Formula	Symmetry	System	Theory	Remark	Configurational energy relative to the ordered P4/mmm structure containing 33% unlike pairs [meV atom⁻¹]
AlSr$_2$NbO$_6$	P4/mmm	P4/mmm ordered phase, 67% dissimilar pairs	DFT-r2SCAN	-	-14.54
FeCoAl$_2$	I4/mmm	-	RPA@PBEsol	doubtful: it includes the strain energy of another functional's geometry	14.11